Formula	Space group	Functional	Remark	Result
V3MoRu12	Imm2	HISS	doubtful: it includes the strain energy of another functional's geometry	energy of mixing from VRu3 and MoRu3 in the P63/mmc structure -2.378 meV/atom
Ti5NbRu6	Immm	PBEsol	without LO-TO splitting	highest zone-center phonon 321 cm-1